First-principles data

* Pb₄Se₅Sn (space group R3̄m), substitutional sulfur on the selenium site (S_Se) (site 2 of 3), with 5% sulfur: HSE06 a 4.335 Å, length of lattice vector c 53.12 Å, average distance from the dopant site to its 6 nearest neighbors 3.022 Å, relative change in volume per atom -0.492 %
* AlAuY (space group Pnma), substitutional gallium on the gold site (Ga_Au), 1 of 8 replaced: MS0 density of states N(E) averaged over approximately EF ± 0.4 eV 0.482 states/eV per atom
* RuSc₂Sn (space group P4/mmm), (110) surface, 6.8 Å thin film: SCAN+rVV10 (remark: doubtful) density of states N(E) averaged over approximately EF ± 0.2 eV 0.697 states/eV per atom
* ordered Cd₀.₅Zn₀.₅S₀.₈₇₅Se₀.₁₂₅ (space group P3m1), substitutional indium on the zinc site (In_Zn) (site 3 of 4), 1 of 12 replaced: MACE-MPA-0 (machine-learned potential) substitution energy E_sub 0.65 eV
* PtSe₃TeV (space group Pm), two-dimensional (2D) nanosheet, 1-layer slab: r2SCAN total magnetic moment per atom 0.18 μB per atom
* Mo₂NbTi (space group P4/mmm), substitutional iron on the molybdenum site (Fe_Mo), 1 of 16 replaced: MACE-MPA-0 (machine-learned potential) substitution energy E_sub -0.12 eV
* SiS2, Ga substituting for Si in a sheet, 11.1% Ga: r2SCAN out-of-plane distance between the outermost atoms 2.691 Å, average distance from the dopant site to its 6 nearest neighbors 2.419 Å, relative change in area per atom 0.645 %
* C₃HfNbTa (space group P3m1), neutral oxygen at an interstitial site (Oᵢ), 48-atom supercell, referenced to the pure elements: PBEsol E_f 0.75 eV
* CaRh₉Y₂ (space group C2/m), neutral missing rhodium atom (v_Rh) (site 1 of 3), 36-atom supercell, referenced to the pure elements: PET-OMat-S (machine-learned potential) E_f 1.96 eV
* scheelite-type CaMoO₄, substitutional scandium on the calcium site (Sc_Ca), 1 of 8 replaced: optB86b-vdW total spin moment ms of the cell 1 Bohr magnetons, maximum local spin moment 0.293 Bohr magnetons
* ordered MoS₀.₅Se₁.₂₅Te₀.₂₅ (space group Pm), neutral antisite tellurium on the molybdenum sublattice (Te_Mo) (next to 1 S, 3 Se and 2 Te), 24-atom supercell, referenced to the pure elements: LDA E_f 5.10 eV
* orthorhombic BeN₂Si: HSE06 calculated maximum gap around the Fermi energy 6.603 eV, calculated HOMO-LUMO gap 6.603 eV